Hf2CrIr (P4/mmm); r²SCAN+SOC; MAE/V: 0.73 MJ/m³; MCA energy: 0.31 meV per magnetic atom
Ce2Fe17H3 (R-3m); r²SCAN+SOC; MAE/V: -1.15 MJ/m³; MCA energy: -0.10 meV per magnetic atom
MnNi6Pt5 (Cmmm); r²SCAN+SOC; MAE/V: 1.25 MJ/m³; MCA energy: 0.17 meV per magnetic atom; anisotropy field: 3.9 T; dimensionless magnetic hardness (κ): 1.57; upper limit of the energy product: 127 kJ/m³
Co3Pt5 (Cmmm); r²SCAN+SOC; MAE/V: 0.43 MJ/m³; MCA energy: 0.10 meV per magnetic atom; anisotropy field: 1.3 T; dimensionless magnetic hardness (κ): 0.86; upper limit of the energy product: 146 kJ/m³
VNi14In (P4/mmm); r²SCAN+SOC; MAE/V: 0.64 MJ/m³; MCA energy: 0.055 meV per magnetic atom; anisotropy field: 3.7 T; dimensionless magnetic hardness (κ): 2.08; upper limit of the energy product: 37 kJ/m³
Y2Ni15Ga2 (R-3m); r²SCAN+SOC; MAE/V: 0.13 MJ/m³; MCA energy: 0.013 meV per magnetic atom; anisotropy field: 1.1 T; dimensionless magnetic hardness (κ): 1.35; upper limit of the energy product: 18 kJ/m³
Mg3FePd12 (P4/mmm); r²SCAN+SOC; MAE/V: -0.20 MJ/m³; MCA energy: -0.30 meV per magnetic atom
Fe4Zn3 (I4/mmm); r²SCAN+SOC; MAE/V: 1.06 MJ/m³; MCA energy: 0.15 meV per magnetic atom
Y2FeRh5B2 (P4/mbm); r²SCAN+SOC; MAE/V: -0.92 MJ/m³; MCA energy: -0.81 meV per magnetic atom
Nb3Fe8Ir (P3m1); r²SCAN+SOC; MAE/V: -0.048 MJ/m³; MCA energy: -0.0060 meV per magnetic atom
Fe3ZnAl4 (P4/mmm); r²SCAN+SOC; MAE/V: -0.39 MJ/m³; MCA energy: -0.086 meV per magnetic atom
Cu2Cr3TiSe8 (R-3m); r²SCAN+SOC; MAE/V: 0.052 MJ/m³; MCA energy: 0.031 meV per magnetic atom
Fe8Ir (I4/mmm); r²SCAN+SOC; MAE/V: 1.71 MJ/m³; MCA energy: 0.15 meV per magnetic atom; anisotropy field: 1.8 T; dimensionless magnetic hardness (κ): 0.61; upper limit of the energy product: 1158 kJ/m³
FeNi9Pt2 (P4/mmm); r²SCAN+SOC; MAE/V: -0.50 MJ/m³; MCA energy: -0.043 meV per magnetic atom
CsV(SO4)2 (P-3); r²SCAN+SOC; MAE/V: -0.097 MJ/m³; MCA energy: -0.11 meV per magnetic atom
Hf4Co5Zn (P4/mmm); r²SCAN+SOC; MAE/V: 2.34 MJ/m³; MCA energy: 0.44 meV per magnetic atom; anisotropy field: 27 T; dimensionless magnetic hardness (κ): 7.73; upper limit of the energy product: 10 kJ/m³
CaZrCo4P4 (P4/mmm); r²SCAN+SOC; MAE/V: 0.24 MJ/m³; MCA energy: 0.049 meV per magnetic atom; anisotropy field: 2.3 T; dimensionless magnetic hardness (κ): 2.15; upper limit of the energy product: 13 kJ/m³
LaV2Fe9 (R-3m); r²SCAN+SOC; MAE/V: -0.70 MJ/m³; MCA energy: -0.067 meV per magnetic atom
K2NaFeO3 (Cmme); r²SCAN+SOC; MAE/V: 0.0056 MJ/m³; MCA energy: 0.0040 meV per magnetic atom
Ti3Co2In3 (P-62m); r²SCAN+SOC; MAE/V: -0.42 MJ/m³; MCA energy: -0.17 meV per magnetic atom
CrCo14Ni (P4/mmm); r²SCAN+SOC; MAE/V: 0.36 MJ/m³; MCA energy: 0.025 meV per magnetic atom; anisotropy field: 0.60 T; dimensionless magnetic hardness (κ): 0.45; upper limit of the energy product: 435 kJ/m³
VMn3Ir4 (Pmmm); r²SCAN+SOC; MAE/V: 13.3 MJ/m³; MCA energy: 3.0 meV per magnetic atom
TaMnNiPt (Pmmm); r²SCAN+SOC; MAE/V: 2.76 MJ/m³; MCA energy: 0.95 meV per magnetic atom; anisotropy field: 17 T; dimensionless magnetic hardness (κ): 4.56; upper limit of the energy product: 33 kJ/m³
MnNb4S8 (P63/mmc); r²SCAN+SOC; MAE/V: -0.39 MJ/m³; MCA energy: -0.59 meV per magnetic atom
V3Fe2Al2 (R-3m); r²SCAN+SOC; MAE/V: -0.15 MJ/m³; MCA energy: -0.017 meV per magnetic atom
Ti2Fe2Rh2InAl (P-4m2); r²SCAN+SOC; MAE/V: -0.18 MJ/m³; MCA energy: -0.065 meV per magnetic atom
NiPd (Cmcm); r²SCAN+SOC; MAE/V: 0.070 MJ/m³; MCA energy: 0.011 meV per magnetic atom
FeNi6Pt (P-6m2); r²SCAN+SOC; MAE/V: 0.54 MJ/m³; MCA energy: 0.044 meV per magnetic atom; anisotropy field: 1.3 T; dimensionless magnetic hardness (κ): 0.80; upper limit of the energy product: 212 kJ/m³
ZrCo2Zn (Fm-3m); r²SCAN+SOC; MAE/V: -0.48 MJ/m³; MCA energy: -0.083 meV per magnetic atom
Ti3CoAl3Si2 (P-62m); r²SCAN+SOC; MAE/V: -0.18 MJ/m³; MCA energy: -0.038 meV per magnetic atom
Mn3Pt12In (P4/mmm); r²SCAN+SOC; MAE/V: 0.29 MJ/m³; MCA energy: 0.15 meV per magnetic atom; anisotropy field: 1.1 T; dimensionless magnetic hardness (κ): 0.91; upper limit of the energy product: 89 kJ/m³
VCo3Ni4 (I4/mmm); r²SCAN+SOC; MAE/V: 0.064 MJ/m³; MCA energy: 0.0044 meV per magnetic atom